- α-cristobalite SiO₂ cut along the (101) plane and hydroxylated to 4.9 Q³ Si–OH groups per nm², etch step (*O)SiCl3 + HCl(g) → *OH + SiCl4(g) (HCl breaking the last Si-O back bond; once the site has reacted with 2 HCl), 1.63 nm² cell: RPBE//r2SCAN+rVV10 (remark: not checked against measurements) adsorption energy ΔE_ads of the unreacted species (more negative = more strongly bound) -0.14 eV, E_rxn (non-interacting products minus non-interacting reactants) -0.25 eV, final-state energy relative to the separated reactants (products still adsorbed) 0.03 eV, desorption energy E_des of the volatile product -0.28 eV